We ran RPBE on r²SCAN geometries on W migration by the vacancy mechanism in CoSi2 (Fm-3m) (on Co's site, paired with a vacancy of Co) (remark: not checked against measurements; an upper bound; a lower path may be missing; activation energies built on it missed their lab check) and found that its activation energy for migration in three dimensions is 2.25 eV and its energy of the highest solute–vacancy exchange transition state above the lowest-energy solute–vacancy pair is 1.26 eV.